DFT results

Formula & System & Theory & Remark & Result \\
\hline
bare Co(0001) surface & full inhibitor layer of butanal (bound by butanal → C4H7O* + ½ H2), inhibitor coverage 6.1 nm⁻² (molecules), 1.47 nm² cell & rev-vdW-DF2//r²SCAN+rVV10 & r2SCAN+rVV10 missed its lab check on layers' densities and losses & mean reaction energy per molecule -0.79 eV; reaction energy of putting back the most weakly held molecule -0.91 eV \\
lanthanum-doped ZrO$_{2}$ in the polar Pca2_1 phase, La on 12.5% of cation sites with compensating V_O on 3.12% of O sites & σ = 0, Zr$_{28}$La$_{4}$O$_{62}$ SQS (one configuration), monodomain, direction 1 = longest axis, direction 3 = +P defined from the fluorite structure & DFT-PBEsol & not checked against measurements; the polar phase is strongly distorted; functionals disagree widely & piezoelectric constant d33 -0.5 pm/V; piezoelectric constant d33,f of a clamped film (along c) -0.88 pm/V \\